First-principles data

Formula & Symmetry & Case & Functional & Remark & Result & expt. \\
\hline
galena (PbS) & Fm-3m & Mg substituting for Pb, 1 in 16 & r2SCAN50 & - & calculated widest band gap in the vicinity of the Fermi level 2.612 eV; calculated HOMO-LUMO gap 2.612 eV & undoped PbS (Fm-3m): band gap = 0.4 eV (bulk) \\
ordered Sn0.375Si0.625 & Pm & - & HISS & - & calculated widest band gap in the vicinity of the Fermi level 1.008 eV; calculated HOMO-LUMO gap 1.008 eV & - \\
HgZn5S4Se2 & P1 & neutral S_Se (next to 4 Zn), supercell of 24 atoms & HSE06 & - & calculated widest band gap in the vicinity of the Fermi level 1.910 eV; calculated HOMO-LUMO gap 1.910 eV & - \\
Ca4Al6O13 (calcium aluminum oxide) & I-43m & - & DD-RSH-CAM & - & calculated widest band gap in the vicinity of the Fermi level 7.750 eV; calculated HOMO-LUMO gap 7.750 eV & - \\
Rb2AgBr3 (rubidium silver bromide) & Pnma & neutral V_Ag, supercell of 48 atoms & PBE0 & doubtful: the k-mesh, or the interpolation on it, may be too coarse & calculated widest band gap in the vicinity of the Fermi level 4.212 eV & - \\
wurtz-kesterite Ag2ZnSiS4 & - & Cd_Zn, 1 of 4 replaced & HLE16 & - & calculated widest band gap in the vicinity of the Fermi level 3.103 eV; calculated HOMO-LUMO gap 3.103 eV & undoped Ag2ZnSiS4 (monoclinic, Pc): band gap = 3.28 eV (direct) \\
AgAlSiTe4 & I-4 & - & HSE06 & - & calculated widest band gap in the vicinity of the Fermi level 1.948 eV; calculated HOMO-LUMO gap 1.948 eV & - \\
wurtzite CdSe & P63mc & - & sX-LDA & - & calculated widest band gap in the vicinity of the Fermi level 1.289 eV; calculated HOMO-LUMO gap 1.289 eV & band gap = 1.74 eV (300 K) \\